{"compound": "rhombohedral Co3NiGeSi3", "space_group": "R3, rhombohedral", "system": "under biaxial strain of -2% in the (0001) plane", "method": "GFN1-xTB (tight binding)", "volume per atom [A^3/atom]": 11.6}
{"compound": "B6P", "space_group": "R-3m", "system": "+2% biaxial strain in the (10-10) plane", "experimental value": "unstrained B6P (rhombohedral, R-3m): band gap 3.4 eV (298 K, indirect)", "method": "revPBE", "theoretical bandgap energy [eV]": 2.47}
{"compound": "trigonal ordered Ta0.5Nb0.5S1.5Se0.5", "space_group": "P3m1, trigonal", "system": "under biaxial strain of +0.8% in the (0001) plane", "method": "LDA (VWN)", "N(E) within ~0.2 eV of EF [states/eV per atom]": 0.851}
{"compound": "SnO2", "space_group": "I41/amd", "system": "on the lattice of TiO2", "method": "PBE", "mean nearest-neighbour distance [angstrom]": 1.940, "average distance from the Sn site to its 6 nearest neighbors [angstrom]": 1.974}